When the aqueous cleavage of the Sc-N bond of Sc(OH)F(H2O)-NHSc(OH)2(H2O) (a cluster model of ScN) by H2O2 (keeping its O-O bond) (3 further explicit waters, etchant at 1 mol/L, an alternative to the lowest path found, a path on which the metal first binds the new group) is calculated with ωB97M-V/SMD//B3LYP-D4 (remark: this method missed its lab check; the metal has fewer neighbors than in many solids, so may react far more easily than its film; the metal may hold too few waters; ωB97M-V's barriers on metals are below measured ones; forms with a further bridge, which can be much lower, were left out), the Gibbs energy barrier at 25 °C (largest rise from the reactants or any minimum reached first) is 56.9 kJ/mol.